DFT results

HSE06 run on Rb2TiCl4F2 (C2/m) finished: computed minimum vertical gap between the valence and conduction bands = 3.54 eV, computed band gap in the presence of spin-orbit coupling = 3.50 eV
HSE06 run on tetragonal LiAg2SbSe4 (#82) finished: computed minimum vertical gap between the valence and conduction bands = 1.17 eV, computed band gap in the presence of spin-orbit coupling = 1.11 eV, computed Eg^dir (with SOC) = 1.11 eV
HSE06 run on Ag4SF2 (P21/m) finished: computed minimum vertical gap between the valence and conduction bands = 1.00 eV, computed band gap in the presence of spin-orbit coupling = 0.70 eV, computed Eg^dir (with SOC) = 0.97 eV
HSE06 run on rhombohedral Fr2ZrTe3O12 (#166) finished: computed minimum vertical gap between the valence and conduction bands = 3.94 eV, computed band gap in the presence of spin-orbit coupling = 3.46 eV, computed Eg^dir (with SOC) = 3.91 eV
HSE06 run on orthorhombic CsKFe4S6 (#38) finished: computed minimum vertical gap between the valence and conduction bands = 2.48 eV
HSE06 run on tetragonal Sr2Zn3As2O2 (#139) finished: computed minimum vertical gap between the valence and conduction bands = 1.56 eV, computed band gap in the presence of spin-orbit coupling = 1.40 eV
HSE06 run on triclinic Na3Ti2VO6 (#2) finished: computed minimum vertical gap between the valence and conduction bands = 1.81 eV
r2SCAN+rVV10 run on monoclinic C2H2O4·2H2O (#14) finished: computed minimum vertical gap between the valence and conduction bands = 4.13 eV